## PdPt₃S₈ [R3̄m, No. 166], 2D sheet, 2 layers
HSE06+D3 results
theoretical energy band gap: 1.47 eV

## GaRuF₆ [R3̄, No. 148], neutral Ru vacancy (V_Ru), 32-atom cell
HLE17 results
total spin magnetic moment of the cell: 5.992 Bohr magnetons
max. atomic spin moment ms: 1.620 Bohr magnetons

## ZnAuRbS₂ [C2/m, No. 12], Br atom occupying a S lattice site (Br_S), 1 in 12
DFT (LDA) results
remark: doubtful: the moment doesn't fit the electron count, so bands are partly filled on this k-mesh
total spin magnetic moment of the cell: 0.815 Bohr magnetons
max. atomic spin moment ms: 0.172 Bohr magnetons

## zinc monoselenide [R3m, No. 160], (112̄0) facet, 6.0 Å film
DFT-PBEsol results
valence band maximum below the vacuum level: 5.79 eV
experimental value: ZnSe (phase not stated): ionisation energy = 6.82 eV (photothreshold)

## orthorhombic lanthanum yttriate [Pnma, No. 62], (1 0 0) facet, 6.0 Å film
DFT-HSE06 results
valence band maximum below the vacuum level: 6.01 eV

## ZrCr6P4 [P-6m2]
optPBE-vdW results
average DOS within approximately ±0.4 eV of the Fermi level: 1.114 states/eV per atom

## Hf3TiN4 [P4/mmm], O substituting for N (next to 2 Hf and 4 Ti), 1 in 16
vdW-DF2 results
average DOS within approximately ±0.4 eV of the Fermi level: 0.410 states/eV per atom

## AlInCu₂O₄ [Imm2, No. 44]
PBEsol+U results
theoretical maximum gap around the Fermi energy: 1.153 eV
theoretical HOMO-LUMO energy gap ΔEHL: 1.153 eV

## PtLaMg₂ [Cmcm, No. 63]
DFT-PBEsol results
bulk modulus: 66 GPa

## SnAlMn₄C₂ [P6̄m2, No. 187]
DFT-PBEsol results
remark: not the ground state
cell parameter a: 2.936 Å
lattice constant c: 12.30 Å
density ρ: 7.040 g/cm^3
mean nearest-neighbour (NN) spacing: 2.144 Å
minimum interatomic distance: 1.961 Å

## Fe2CoNi3 [Cmmm], (100) surface, 6.9 Å film
DFT-HSE06 results
remark: doubtful: it includes the strain energy of another functional's geometry
surface energy: 2.20 J/m2

## Y6N5F [C2/m], (010) surface, 5.2 Å film
HSE12s results
theoretical energy band gap: 0.00 eV